rev-vdW-DF2 run on subsurface interstitial H under the stepped Rh(211) surface, the most weakly bound atom of an adsorbed layer of 15.5 H atoms/nm² (11 per cell), with the others left on the surface, most stable site up to 2.15 Å deep (remark: this method missed its lab check on pure metals) finished: energy referenced to hydrogen adsorbed on the surface = 0.58 eV